Within PBEsol, CuNiMg2 [Fm-3m, #225] is found to have a density of states within about 0.2 eV of the Fermi level of 0.420 states/eV per atom, a mean Fermi velocity of 7.894 10⁵ m/s, a shear modulus (Hill average) of 38.20 GPa, a Young's modulus (Hill average) of 99.96 GPa, an elastic constant C11 of 106.4 GPa and an elastic constant C12 of 77.27 GPa. Within PBEsol, Ga3TiPt4Ge4 [P-43m, #215] is found to have a volume of 17.6 Å³/atom. Within HISS, Co2LaSi [R-3m, #166] is found to have a bulk modulus of 120 GPa. Within r²SCAN, AlCuTi [P6_3/mmc, #194] (remark: doubtful) is found to have a phonon-limited resistivity at 300 K of 63.1 μΩ cm. Within DD-r²SCANH, CdN6 [C2, #5] (at 10 GPa) is found to have a theoretical band gap of 3.54 eV. InGaRbCsO4 [P2/m, #10] was studied in r²SCAN+D3(BJ), where its volume equals 15.0 Å³/atom. Within PET-OMat-S (machine-learned potential), HfYN2 [R-3m, #166] is found to have a formation energy of -1.86 eV/atom. Within r²SCAN, MgHgSn2As2P2 [C2] is found to have a mean distance from As to its 4 nearest neighbours of 2.625 Å and a mean distance from P to its 4 nearest neighbours of 2.547 Å. Within r²SCAN, MgLa2GeO6 [R-3] (at 10 GPa) (remark: without LO-TO splitting) is found to have a highest zone-center phonon frequency of 786 cm-1. Within HSE06, AcSr2NaTe2Se2 [P2/m, #10] (+3% uniaxial strain along [010], other dimensions held) is found to have a theoretical smallest direct gap of 2.135 eV. Cu2Na4RbCsS4 [Cmmm, #65] was studied in r²SCAN+D4, where its mean electronic relative permittivity equals 3.448 and its long-wavelength refractive index (mean over directions) equals 1.857. Within PBEsol, CsIF [I4/mmm, #139] is found to have an elastic constant C13 of 14.28 GPa, an elastic constant C33 of 60.76 GPa, an elastic constant C44 of 3.87 GPa, a Poisson's ratio (Hill average) of 0.335, a longitudinal speed of sound in a polycrystal of 2.430 km/s and a transverse speed of sound in a polycrystal of 1.211 km/s. Within AM05, Cs6OTe2 [P-3m1] (remark: doubtful) is found to have a hole mass (harmonic mean over directions) of 1.341 m_e. Within optPBE-vdW, HfSnGe2O7 [C2, #5] is found to have a volume of 14.1 Å³/atom. Ag2BeGeS4 [I-42m, #121] was studied in HSE06, where its theoretical band gap equals 1.85 eV. Within LDA (VWN), Rh6Os3NbTa2 [C2/m, #12] is found to have a density of states within about 0.4 eV of the Fermi level of 0.709 states/eV per atom. As4Se5 [P2_1/m, #11] (on the lattice of As4S5) was studied in HISS+SOC, where its theoretical band gap equals 1.45 eV. Within r²SCAN, Ga5CuY [P4/mmm, #123] (remark: without LO-TO splitting) is found to have a highest zone-center phonon frequency of 224 cm-1. Pb4SeS2Te [C2/m, #12] was studied in HSEsol, where its theoretical band gap equals 0.71 eV. Within r²SCAN, Ga2GeSe [I-42d, #122] is found to have a volume of 23.8 Å³/atom. Within HSE06, AlCuTa [Imma, #74] is found to have a volume of 14.5 Å³/atom. Cd5MgS4Se2 [Cm, #8] was studied in r²SCAN, where its lowest optical phonon at the zone centre (negative if imaginary) equals 37.60 cm⁻¹, its mean electronic relative permittivity equals 5.337 and its long-wavelength refractive index (mean over directions) equals 2.310. Ge3Si7 [I-4m2, #119] was studied in HSE06, where its theoretical band gap equals 0.93 eV. When Si0.70Ge0.30 (alloy, amorphous) is measured, the optical gap is 1.5 eV (film, hydrogenated (a-Si1-xGex:H)). Within r²SCAN, Co2BaF6 [P-31m, #162] (+2.4% uniaxial strain along [11-20], other dimensions held) is found to have a net magnetic moment of 0.67 μB/atom. Within MACE-MPA-0 (machine-learned potential), In2ZnMgSr [I-4m2, #119] is found to have a shear modulus (Hill average) of 13.38 GPa, a Young's modulus (Hill average) of 35.62 GPa, an elastic constant C11 of 43.49 GPa, an elastic constant C12 of 29.10 GPa, an elastic constant C13 of 29.09 GPa and an elastic constant C33 of 57.36 GPa. Within PET-OMat-S (machine-learned potential), AuNbTa2 [P4/mmm, #123] is found to have a volume of 18.1 Å³/atom. Ag4SiGeS6 [Cm, #8] was studied in PBEsol, where its volume equals 21.0 Å³/atom. Within MACE-MPA-0 (machine-learned potential), WMoNaK3O8 [P3m1, #156] (-0.5% uniaxial strain along [11-20]) (remark: doubtful: the cells may differ in a second way, such as a distortion that only some of them made, so their differences needn't come from the stated change) is found to have an energy relative to the unstrained cell of -0.168 meV/atom and a uniaxial stress, positive in tension of -0.074 GPa. Within HSE06, Ga6P5As [P-4m2, #115] is found to have a theoretical smallest direct gap of 2.217 eV. GaPt2Zr2Sb [I-42d, #122] was studied in DD-PBE0, where its theoretical smallest direct gap equals 1.313 eV. W4SeS3Te4 [Cm, #8] was studied in LDA (remark: doubtful: it includes the strain energy of another functional's geometry), where its formation energy equals -0.49 eV/atom. RhKSe2 [P-3m1, #164] was studied in LDA, where its theoretical smallest direct gap equals 0.857 eV.